Calculated properties

Crystal; System; Functional; Remark; Result
hydroxylated (101) surface of α-cristobalite SiO₂ with 4.9 single silanol groups nm⁻²; "etch step (*NH)2(*O)SiF + H2O(g) → (*NH)(*O)SiF(OH) + *NH2 (H2O breaking the Si-N back bond; NH in place of two of the site's O neighbours), surface unit cell of 1.63 nm²"; r²SCAN+rVV10; -; "difference in zero-point energy between the transition state and the adsorbed state (TS minus adsorbed) -0.09 eV; zero-point contribution to the energy of the transition state above the separated reactants 0.02 eV; ZPE correction to the adsorption energy before reaction 0.11 eV; ΔZPE of reaction (separated reactants → product) 0.12 eV"
low-density non-crystalline InGaZnO₄ (mass density 5.24 g/cm³); "O atom (bonded to 1 In and 2 Ga; 3.92 Å from the defect) at interstitial H (charge +1; as a hydroxyl; nearest metals Ga at 2.4 Å, Ga at 2.5 Å, Zn at 2.9 Å, Zn at 3.1 Å and Ga at 3.2 Å)"; LAK on r²SCAN geometries; "such values missed their lab check; a learned potential made the glass"; ¹⁷O quadrupole coupling C_Q (eQV_zz/h) 4.35 MHz